Computed values

CsRbK2Au2P2 [Pm, No. 6] was studied in AK13 (remark: doubtful), where its reciprocal of the direction-averaged inverse hole effective mass equals 2.617 m_0.
Li2YSbTe2Se2 [P2/m, No. 10] was studied in rMGGAC, where its reciprocal of the direction-averaged inverse hole effective mass equals 0.293 m_0.
AuAlSe2 [I-42d, No. 122] was studied in TASK, where its reciprocal of the direction-averaged inverse hole effective mass equals 0.479 m_0.
Within r²SCAN, AgRhS2 [R-3m, No. 166] is found to have a reciprocal of the direction-averaged inverse hole effective mass of 0.924 m_0.
Within PBEsol, Na2InSbI6 [R3, No. 146] is found to have a reciprocal of the direction-averaged inverse hole effective mass of 0.238 m_0, a shear modulus (VRH average) of 4.57 GPa, a modulus of elasticity (Hill average) of 12.41 GPa, a C11 of 18.70 GPa and a C12 of 11.01 GPa.
ScSi2NbO8 [I-4, No. 82] was studied in PBEsol, where its reciprocal of the direction-averaged inverse hole effective mass equals 1.423 m_0, its shear modulus (VRH average) equals 102.5 GPa, its modulus of elasticity (Hill average) equals 268.3 GPa, its C11 equals 454.2 GPa and its C12 equals 190.0 GPa.
Cd4ZnS5 [R3m] was studied in optB88-vdW, where its reciprocal of the direction-averaged inverse hole effective mass equals 0.322 m_0.
Within LDA, Mg3Sc2O6 [R3m] is found to have a reciprocal of the direction-averaged inverse hole effective mass of 1.307 m_0.
Within PBEsol, BeZn3SeTe3 [Cm, No. 8] is found to have a reciprocal of the direction-averaged inverse hole effective mass of 0.295 m_0, a shear modulus (VRH average) of 27.33 GPa, a modulus of elasticity (Hill average) of 70.34 GPa, a polycrystalline Poisson's ratio ν (Hill average) of 0.287 and an aggregate compressional wave velocity VP of 4.062 km s⁻¹.
Within r²SCAN, Ba4Hf3PbO12 [P4/mmm, No. 123] (remark: doubtful: two programs disagree under PBEsol) is found to have a reciprocal of the direction-averaged inverse hole effective mass of 0.622 m_0.
Ag2CdGeSe4 [I-4, No. 82] was studied in r²SCAN, where its reciprocal of the direction-averaged inverse hole effective mass equals 0.251 m_0 and its max. Γ phonon freq. (computed cell) equals 257.0 cm^-1.
Within HSE06+D3(BJ), ZnCdAl2Br8 [P1, No. 1] (remark: doubtful) is found to have a reciprocal of the direction-averaged inverse hole effective mass of 2.536 m_0.
Be4MgSe4Te [Imm2, No. 44] was studied in LDA, where its reciprocal of the direction-averaged inverse hole effective mass equals 0.476 m_0.
Li2TaNbO6 [Amm2, No. 38] was studied in vdW-DF2, where its reciprocal of the direction-averaged inverse hole effective mass equals 3.114 m_0.
Within PBEsol, Be3CdZn2Te6 [P3m1] is found to have a reciprocal of the direction-averaged inverse hole effective mass of 0.358 m_0, a shear modulus (VRH average) of 26.24 GPa, a modulus of elasticity (Hill average) of 67.35 GPa, a C11 of 86.28 GPa and a C12 of 33.88 GPa.
Within optB88-vdW+U, AgZnInS3 [Cm, No. 8] (remark: doubtful) is found to have a reciprocal of the direction-averaged inverse hole effective mass of 1.107 m_0.
Within r²SCAN+D3(BJ), In2IClBr4 [P1, No. 1] is found to have a reciprocal of the direction-averaged inverse hole effective mass of 1.328 m_0, a max. Γ phonon freq. (computed cell) of 243.2 cm^-1 and a mixing energy relative to InClBr2 and InIBr2 in the Cm structure of 0.757 meV/atom.
Sc5BN6 [P2/m] was studied in r²SCAN, where its reciprocal of the direction-averaged inverse hole effective mass equals 0.406 m_0.
Within PBEsol, Sr2ZnCdO2S2 [Cm, No. 8] is found to have a reciprocal of the direction-averaged inverse hole effective mass of 0.501 m_0, a shear modulus (VRH average) of 27.93 GPa, a modulus of elasticity (Hill average) of 73.17 GPa, a polycrystalline Poisson's ratio ν (Hill average) of 0.310 and an aggregate compressional wave velocity VP of 4.698 km s⁻¹.
Na2HOBr [P21/m, No. 11] was studied in AM05 (remark: doubtful), where its reciprocal of the direction-averaged inverse hole effective mass equals 0.940 m_0.
Within MS-B86bl, In2SeS [P2/m] is found to have a reciprocal of the direction-averaged inverse hole effective mass of 0.274 m_0.
Sr2MgZr3N6 [C2/m, No. 12] was studied in PBEsol, where its reciprocal of the direction-averaged inverse hole effective mass equals 0.417 m_0, its shear modulus (VRH average) equals 109.0 GPa, its modulus of elasticity (Hill average) equals 268.3 GPa, its max. Γ phonon freq. (computed cell) equals 605.4 cm^-1, its polycrystalline Poisson's ratio ν (Hill average) equals 0.231 and its aggregate compressional wave velocity VP equals 7.393 km s⁻¹.
Ra2SO [Imm2, No. 44] was studied in HISS, where its reciprocal of the direction-averaged inverse hole effective mass equals 0.963 m_0 and its mixing energy relative to RaO and RaS in the P63/mmc structure equals 102.0 meV/atom.
Within TPSS, MgZn4O5 [R-3m, No. 166] (remark: doubtful) is found to have a reciprocal of the direction-averaged inverse hole effective mass of 1.060 m_0.